First-principles data

Compound; System; Method; Remark; Fraction of the band's vibrational character from the assigned motion [%]
bare Mo(110); "band of the wag of CH2 bonded to C and two Mo (mixed with the wag of CH2 bonded to C and three Mo; one mode per cell) at the reacting site after the step Et* → CH2=CH2* + H* (earlier: Et is adsorbed alone), 1.1 nm² cell"; r2SCAN+rVV10; the product may have lower forms; 44
AlN(10-10) passivated with one OH group on every outermost Al and one H atom on every outermost N; "band of the bend of OH bonded to Al (mixed with the Al-O stretch of OH bonded to Al; the higher in wavenumber of 2 such; one mode per cell) at the reacting site after the step O-H* + MoO2Cl2 → O-MoO2Cl* + HCl, computational cell 0.9 nm² in area"; r2SCAN+rVV10; the product may have lower forms; 43
adsorbate-free Ta(110); "band of the bend of CH bonded to two C and Ru (mixed with the C-C stretch of CH bonded to two C and Ru; the 3rd highest in wavenumber of 6 such; 2 modes per cell) at the reacting site after the step RuCp2 → Ru(C5H5)* + C5H5*, computational cell 1.2 nm² in area"; r2SCAN+rVV10; the product may have lower forms; 78
OH-terminated α-cristobalite SiO2(101) with 4.9 single Si-OH groups per nm²; "band of the skeletal bend at Zr bonded to three N and two O (mixed with the torsion of CH3 bonded to N; skeletal bend at N bonded to two C and Zr; one mode per cell) at the reacting site after the step Hf-O-H* + Zr(NMe2)4 → Hf-O-Zr(NMe2)3* + HNMe2 (earlier: HfCl4 binds at O-H and loses Cl as HCl, then H2O replaces the grafted group's Cl with OH, releasing HCl (three times)), computational cell 1.6 nm² in area"; r2SCAN+rVV10; "the product may have lower forms; less sure, as it couples to atoms that were held"; 27
hydroxylated monoclinic ZrO2(001), with 7.5 bridging OH per nm²; "band of the bend of OH bonded to two Zr (mixed with the antisymmetric Zr-O stretch of OH bonded to two Zr; the 4th highest in wavenumber of 4 such; one mode per cell) at the reacting site after the step O-H* + HfCl4 → O-HfCl3* + HCl, 1.1 nm² cell"; r2SCAN+rVV10; "the product may have lower forms; less sure, as it couples to atoms that were held"; 44
adsorbate-free Ru(0001); "band of the skeletal bend at CH bonded to two C and Ru (mixed with the Ru-C stretch of CH bonded to two C and Ru; the lower in wavenumber of 2 such; 2 modes per cell) at the reacting site before the step C5H5* + H* → CpH (earlier: CpH dissociates at a bond to H), computational cell 1.0 nm² in area"; r2SCAN+rVV10; -; 72
hydroxyl-terminated α-Al2O3(0001) (15.3 μ-OH/nm²); "band of the wag of CH2 bonded to C and Zn (mixed with the rock of CH3 bonded to C; one mode per cell) at the reacting site after the step O-SiMe3* + ZnEt2 → O-ZnEt* + SiMe3Et (earlier: SiMe3(NMe2) binds at O-H and loses NMe2 as HNMe2), computational cell 1.4 nm² in area"; r2SCAN+rVV10; the product may have lower forms; 49
β-Si3N4(0001) with 6.0 NH2 and 6.0 NH per nm²; "band of the rock of CH3 bonded to C (mixed with the rock of CH3 bonded to N; one mode per cell) at the reacting site after the step N-Hf(NH2)(NEtMe)2* + NH3 → N-Hf(NH2)2(NEtMe)* + HNEtMe (earlier: Hf(NEtMe)4 binds at N-H and loses NEtMe as HNEtMe, then NH3 replaces the grafted group's NEtMe with NH2, releasing HNEtMe), 1.5 nm² cell"; r2SCAN+rVV10; the product may have lower forms; 44